compound	system	theory	remark	result
amorphous oxide of In and Ga in the atomic ratio 1:1	O atom (bonded to 3 In and 1 Ga; to 3 In without the defect; 2.28 Å from the defect) at interstitial H (charge -1; as a hydroxyl; nearest metals In at 2.5 Å, In at 2.5 Å, In at 2.6 Å, In at 2.8 Å and Ga at 3.0 Å)	r2SCAN meta-GGA	such values missed their lab check; a learned potential made the glass; metals trap two of the electrons, and in HSE06 such forms are almost never as stable as charge +1; includes a lasting rearrangement of the glass	¹⁷O quadrupole coupling C_Q (eQV_zz/h) -3.59 MHz; ηQ 0.17
amorphous oxide with a metal composition of In:Ga:Zn = 1:3:2	O atom (bonded to 1 In and 2 Ga; 2.94 Å from the defect) (the higher in coupling of 2 such) at interstitial H (charge -1; as H on metal; nearest metals Ga at 1.8 Å, In at 1.9 Å, Ga at 3.1 Å, Ga at 3.3 Å and Ga at 3.3 Å)	r2SCAN meta-GGA	such values missed their lab check; a learned potential made the glass; usually not the lowest form at this charge; includes a lasting rearrangement of the glass	¹⁷O quadrupole coupling C_Q (eQV_zz/h) 5.54 MHz; ηQ 0.42
amorphous In-Zn oxide (In:Zn = 5:1)	O atom (bonded to 2 In and 1 Zn; 2.89 Å from the defect) at an O vacancy holding one H (charge -1; as H on metal; the missing O was bonded to 3 In; nearest metals In at 1.8 Å, In at 2.1 Å, In at 2.4 Å, In at 3.4 Å and In at 3.6 Å)	LAK on r2SCAN geometries	such values missed their lab check; a learned potential made the glass; it may ionize in a larger cell; metals trap two of the electrons, and in HSE06 such forms are almost never as stable as charge +1	¹⁷O quadrupole coupling C_Q (eQV_zz/h) 4.40 MHz
amorphous oxide with a metal composition of In:Ga:Zn = 3:2:1	O atom (bonded to 2 In and 2 Ga; 3.92 Å from the defect) at interstitial H (charge -1; as a hydroxyl; nearest metals Ga at 2.4 Å, Ga at 2.5 Å, In at 2.6 Å, In at 2.9 Å and Ga at 3.3 Å)	r2SCAN meta-GGA	such values missed their lab check; a learned potential made the glass; metals trap two of the electrons, and in HSE06 such forms are almost never as stable as charge +1	¹⁷O quadrupole coupling C_Q (eQV_zz/h) 2.61 MHz; ηQ 0.26